DFT (PBEsol) predicts that tetragonal Sr3Ru2O5Br2 (No. 139) ((001)-plane biaxial strain: +3%) has a density of states within about 0.4 eV of the Fermi level of 0.660 states/eV per atom, an energy relative to the unstrained cell of 10.11 meV/atom and a mean in-plane stress, positive in tension of 3.407 GPa.